amorphous Ga-Zn-O with Ga:Zn = 1:5, O atom (bonded to 2 Ga and 1 Zn; 2.97 Å from the defect) at an O vacancy (charge 0; the missing O was bonded to 2 Ga and 1 Zn; nearest metals Ga at 1.6 Å, Ga at 1.8 Å, Zn at 2.5 Å, Zn at 3.0 Å and Zn at 3.4 Å)
functional: LAK on r²SCAN geometries
remark: such values missed their lab check; a learned potential made the glass
¹⁷O NMR quadrupolar coupling parameter C_Q: -3.32 MHz

amorphous Ga-Zn oxide (Ga:Zn = 5:1), O atom (bonded to 2 Ga and 1 Zn at 1.82 to 2.02 Å), defect-free, quenched sample 3
functional: r²SCAN with semicore states
remark: such values missed their lab check; a learned potential made the glass
¹⁷O NMR quadrupolar coupling parameter C_Q: 6.59 MHz

amorphous Ga-Zn oxide (Ga:Zn = 1:2), O atom (bonded to 2 Ga and 2 Zn; 3.76 Å from the defect) at interstitial H (charge +1; as a hydroxyl; nearest metals Ga at 2.4 Å, Zn at 2.5 Å, Zn at 2.6 Å, Zn at 2.8 Å and Ga at 2.9 Å)
functional: HSE06 on r²SCAN geometries
remark: such values missed their lab check; a learned potential made the glass; includes a lasting rearrangement of the glass
¹⁷O NMR quadrupolar coupling parameter C_Q: -3.64 MHz

amorphous In-Zn oxide (In:Zn = 1:5), O atom (neighbours Zn at 1.90 Å (which has 4 O), Zn at 1.93 Å (4 O), Zn at 2.02 Å (4 O), Zn at 2.15 Å (5 O); 2.83 Å from the defect) at interstitial H (charge -1; as H on metal; nearest metals Zn at 1.6 Å, Zn at 1.8 Å, Zn at 2.2 Å, Zn at 3.3 Å and Zn at 3.3 Å)
functional: LAK on r²SCAN geometries
remark: such values missed their lab check; a learned potential made the glass; usually not the lowest form at this charge; includes a lasting rearrangement of the glass
¹⁷O NMR quadrupolar coupling parameter C_Q: -2.46 MHz
EFG asymmetry parameter η: 0.69

amorphous In-Ga oxide (In:Ga = 1:2), O atom (bonded to 1 In and 3 Ga at 1.93 to 2.15 Å), defect-free, quenched sample 4
functional: LAK on r²SCAN geometries
remark: such values missed their lab check; a learned potential made the glass
¹⁷O NMR quadrupolar coupling parameter C_Q: 1.52 MHz

amorphous oxide with a metal composition of In:Ga:Zn = 1:4:1, O atom (bonded to 1 In and 2 Ga; 3.68 Å from the defect) at interstitial H (charge -1; as a hydroxyl; nearest metals Ga at 2.2 Å, Ga at 2.7 Å, Ga at 2.7 Å, Ga at 2.8 Å and In at 3.0 Å)
functional: LAK on r²SCAN geometries
remark: such values missed their lab check; a learned potential made the glass; metals trap two of the electrons, and in HSE06 such forms are almost never as stable as charge +1; includes a lasting rearrangement of the glass
¹⁷O NMR quadrupolar coupling parameter C_Q: 4.87 MHz

amorphous oxide with a metal composition of In:Ga:Zn = 5:1:3, O atom (neighbours Zn at 1.92 Å (which has 4 O), Zn at 2.06 Å (4 O), In at 2.13 Å (5 O), In at 2.37 Å (6 O); 2.03 Å from the defect) at an O vacancy (charge +2; the missing O was bonded to 1 In and 3 Zn; nearest metals Zn at 2.2 Å, In at 2.2 Å, Zn at 2.3 Å, Zn at 2.3 Å and In at 2.8 Å)
functional: DFT (r2SCAN)
remark: such values missed their lab check; a learned potential made the glass
¹⁷O NMR quadrupolar coupling parameter C_Q: 2.11 MHz
EFG asymmetry parameter η: 0.21

amorphous Ga-Zn oxide (Ga:Zn = 2:1), O atom (bonded to 2 Ga and 1 Zn; 2.80 Å from the defect) at an O vacancy (charge +2; the missing O was bonded to 3 Ga and 1 Zn; nearest metals Ga at 2.4 Å, Ga at 2.4 Å, Ga at 2.5 Å, Zn at 2.7 Å and Zn at 3.0 Å)
functional: DFT (r2SCAN)
remark: such values missed their lab check; a learned potential made the glass; includes a lasting rearrangement of the glass
¹⁷O NMR quadrupolar coupling parameter C_Q: 7.02 MHz
EFG asymmetry parameter η: 0.30

amorphous oxide with a metal composition of In:Ga:Zn = 2:3:1, O atom (bonded to 1 In, 1 Ga and 1 Zn; 2.90 Å from the defect) at an O vacancy holding one H (charge -1; as H on metal; the missing O was bonded to 2 In, 1 Ga and 1 Zn; nearest metals In at 1.7 Å, Zn at 2.2 Å, Ga at 2.3 Å, In at 3.1 Å and Ga at 3.4 Å)
functional: LAK on r²SCAN geometries
remark: such values missed their lab check; a learned potential made the glass; it may ionize in a larger cell; metals trap two of the electrons, and in HSE06 such forms are almost never as stable as charge +1
¹⁷O NMR quadrupolar coupling parameter C_Q: 4.54 MHz

amorphous oxide with a metal composition of In:Ga:Zn = 3:1:1, O atom (bonded to 3 In and 1 Zn; 3.28 Å from the defect) at interstitial H (charge -1; as H on metal; nearest metals Zn at 1.6 Å, In at 1.9 Å, In at 2.3 Å, Zn at 3.0 Å and Zn at 3.5 Å)
functional: DFT (r2SCAN)
remark: such values missed their lab check; a learned potential made the glass; usually not the lowest form at this charge
¹⁷O NMR quadrupolar coupling parameter C_Q: 2.60 MHz
EFG asymmetry parameter η: 0.26

Ga2O3 with an amorphous structure, O atom (bonded to 3 Ga at 1.82 to 1.98 Å) (the higher in coupling of 2 such), quenched structure 5, no defects
functional: r²SCAN with semicore states
remark: such values missed their lab check; a learned potential made the glass; the sign means little, as η is near 1
¹⁷O NMR quadrupolar coupling parameter C_Q: 5.21 MHz

amorphous In-Zn oxide (In:Zn = 1:3), O atom (bonded to 2 In and 2 Zn; 2.59 Å from the defect) at an O vacancy with one H 3.4 Å away (charge -1; as H on metal; the missing O was bonded to 4 Zn; the metals nearest to the vacant site are In at 1.8 Å, Zn at 1.9 Å, Zn at 1.9 Å, Zn at 2.7 Å and Zn at 3.1 Å)
functional: LAK on r²SCAN geometries
remark: such values missed their lab check; a learned potential made the glass; it may ionize in a larger cell; metals trap two of the electrons, and in HSE06 such forms are almost never as stable as charge +1; the sign means little, as η is near 1
¹⁷O NMR quadrupolar coupling parameter C_Q: -2.71 MHz